At the r²SCAN+U+rVV10 level, Rb₃Ni₂Cl₈ (rubidium nickel chloride) [C2] shows an average Bader charge of Rb of 0.88 e, an average Bader charge of Ni of 1.19 e and an average Bader charge of Cl of -0.63 e.
At the r²SCAN+U level, Cr₇TiO₁₂ (chromium titanium oxide) [P1] shows an average Bader charge of Cr of 1.86 e, an average Bader charge of Ti of 2.08 e and an average Bader charge of O of -1.26 e.
According to r2SCAN, the Sc-Pt-Bi compound ScPtBi [F4̄3m] has an average Bader charge of Sc of 1.64 e, an average Bader charge of Pt of -1.60 e and an average Bader charge of Bi of -0.04 e.
At the r2SCAN level, NbCuGa [I4/mmm] shows an average Bader charge of Nb of 0.94 e, an average Bader charge of Cu of -0.29 e and an average Bader charge of Ga of -0.65 e.